crystal & space group & case & functional & remark & result \\
\hline
reaction Al(N(CH3)2)3* → Al(N(CH3)2)2* + N(CH3)2* on Al/Sc-terminated Al3Sc(111) precovered with 2.0 Me-amd per nm² & - & 2.03 nm² cell, Me-amd: N,N'-dimethylacetamidinate & RPBE//rev-vdW-DF2 & the reactant is unbound in this method, so this means little & barrier height from the adsorbed reactant to the transition state 0.77 eV \\
Mg-Si co-doped h-BN-like AlN (16.7% Mg, 16.7% Si of cation sites), constrained to be planar & - & in-plane lattice fixed to that of wurtzite (0001) at 0% biaxial strain, one Al32Mg8Si8N48 special quasirandom structure & LDA & not checked against measurements & a-axis lattice constant 3.100 Å; c lattice parameter 4.380 Å \\
amorphous In-Zn-O with In:Zn = 2:1 & - & O atom (neighbours In at 2.07 Å (which has 5 O), In at 2.13 Å (5 O), In at 2.15 Å (6 O)), quenched sample no. 3, free of defects, convolved with a 1 eV broadening function, energies calibrated on the observed peak of ZnO & r2SCAN with a full core hole & not checked against measurements; a learned potential made the glass & peak absorption cross section at the oxygen K edge (1st peak out of 3) 1.21 Mb; O K-edge absorption cross section at the 2nd of 3 peaks 0.86 Mb; O K-edge XAS peak height (absolute cross section, 3rd of 3 peaks) 0.49 Mb \\
amorphous In-Zn-O with In:Zn = 1:1 & - & O atom (neighbours Zn at 1.92 Å (which has 4 O), Zn at 2.01 Å (4 O), In at 2.22 Å (5 O), In at 2.27 Å (6 O)), quenched sample no. 7, free of defects, convolved with a 1 eV broadening function, energies calibrated on the observed peak of ZnO & r2SCAN with half a core hole & such values missed their lab check; a learned potential made the glass & oxygen K-edge XAS onset (0.25 Mb cross-section threshold) 531.26 eV; absorption-weighted mean photon energy ⟨E⟩ at the O K edge from 528 to 548 eV 538.52 eV; oxygen K-edge absorption peak energy (1st of 3 peaks) 534.3 eV; O K-edge NEXAFS peak energy (2nd peak out of 3) 537.1 eV; E_peak (O K-edge absorption, peak 3 of 3) 541.0 eV \\
scission of surface-bound CH3NC(CH3)(O)NCH3 into surface-bound CH3NC(CH3)O and CH3N on Cu(111) & - & - & r2SCAN+rVV10//rev-vdW-DF2 & the same calculation in rev-vdW-DF2 missed its lab check & barrier height from the adsorbed reactant to the transition state 0.31 eV \\
amorphous Al2O3/amorphous In3GaZn2O8 heterostructure & - & O atom (bonded to 1 N at 1.42 Å and 2 In at 2.17 to 2.23 Å; bonded to the added N; 6.9 Å into the amorphous In3GaZn2O8 from the other interface) at an O vacancy with added N (charge +4; spin moment 1 μB; 6.9 Å into the amorphous In3GaZn2O8 from the interface) in a stack & HSE06 & one small model of the interface; includes a wider rearrangement of the stack; an unsure alignment; atoms move off their sites & ground-state IAO charge of O -0.49 e \\
Ge(100)-(2×1), with one F on each dimer atom & - & etch step (*Ge)2(*GeF)GeF + F(g) → (*Ge)2GeF2 + *GeF• (F• breaking the Ge-Ge dimer bond), 1.28 nm² cell & RPBE//r2SCAN+rVV10 & not checked against measurements & energy change from the separated reactants to the product -3.29 eV \\
cubic TiN & Fm-3m & triangular-microfaceted close-packed step (B step) between N-terminated (111) terraces, single-layer height, without reconstruction & RPBE on rescaled PBEsol geometries & the same calculation in r2SCAN+rVV10 missed its lab check; a single point with large forces left, so relaxing it would change the energy; may include a rearrangement that the flat terrace's cell can't make; the unreconstructed terrace may be unstable against steps & step formation energy β per unit length extrapolated to infinite terrace width from 6.0–13.8 Å wide terraces -205.4 meV/Å \\